First-principles data

Q: What does PBEsol+DMFT give for TiTa2C3 in P-3m1, #164?
A: The largest lasting moment of a d shell in the paramagnet is 0.059 μB and the largest instantaneous moment of a d shell is 1.493 μB.

Q: What does HSE06 give for the neutral S self-interstitial in ZnCd5S2Se4 in Cm, #8 (supercell of 36 atoms)?
A: The calculated widest gap near the Fermi level is 1.559 eV and the calculated gap between filled and empty levels is 1.559 eV.

Task: estimate the SCAN+rVV10 result for Si on the Ge site in SnBe2GeAs4 in I-4, #82 (substitution level 1/4) (remark: doubtful: it includes the strain energy of another functional's geometry).
Answer: substitution energy -0.17 eV

Task: estimate the PBEsol result for a neutral H interstitial in Al4NiPtRu2 in R-3m, #166 (supercell of 32 atoms).
Answer: density of states within about 0.4 eV of the Fermi level 0.384 states/eV per atom

Q: What does SevenNet-l3i5 (machine-learned potential) give for a neutral O-site vacancy (site 4 of 7) in CuBaP2O7 in P-1, #2 (pure-element reservoirs, 44-atom supercell)?
A: The formation energy is 3.96 eV.

Q: What does r2SCAN give for the (110) surface of SrCaAg2 in P4/mmm (8.0 Å film)?
A: The surface energy is 0.61 J/m².

Q: What does PBEsol give for Ge on the Al site in AlPtHfLi in F-43m, #216 (substitution level 1/8)?
A: The lattice constant a is 6.269 Å, the mean distance from the doped site to its 8 nearest neighbours is 2.731 Å and the change in volume per atom is 0.288 %.

Q: What does HSE06 give for the (11-20) surface of ScPt4Al3 in R-3m (4.3 Å film)?
A: The calculated band gap is 0.00 eV.

Q: What does PBEsol give for Ni2Co5Mn3 in P4/mmm, #123 (remark: not the ground state)?
A: The density of states within about 0.2 eV of the Fermi level is 1.375 states/eV per atom, the spin polarisation near the Fermi level is -5.15 % and the largest spin moment on one atom is 1.647 μB.

Q: What does r2SCAN give for As substituting for N (5-fold site) in Rb2N3I in P4/mbm (1 in 12)?
A: The substitution energy is 1.14 eV.

Task: estimate the PET-OMat-S (machine-learned potential) result for the (10-10) AgMg3Ca2 surface in P6_3/mmc, #194 (10.5 Å thin film).
Answer: surface energy 0.60 J/m²

Task: estimate the HSE06 result for the (10-10) Sn4Pb2S3Se3 surface in P-3m1, #164 (3.6 Å thin film).
Answer: ionization potential 4.95 eV